Calculated properties

formula	space group	system	method	result	measured
SnC3	P-4m2	-0.8% uniaxial strain along [001]	PBE	mean lateral strain ε_lat 0.219 %	-
3C-SiC	F-43m	+4.5% biaxial strain in the (001) plane, other dimensions held	GW (G₀W₀@PBE)	calculated E_gap 1.7 eV	unstrained SiC (3C, F-43m): band gap = 2.3 eV (indirect)
Al₃Co	Pm3̄m	under uniaxial strain of -3% in the [111] direction	MEAM (force field)	lowest optical-branch frequency at the BZ center (negative for an imaginary mode) 180.9 cm⁻¹	-
MoPBr	P6̄m2	external pressure of 6 GPa	PBE+D3(BJ)	density of states within about 0.2 eV of the Fermi energy 0.777 states/eV per atom	-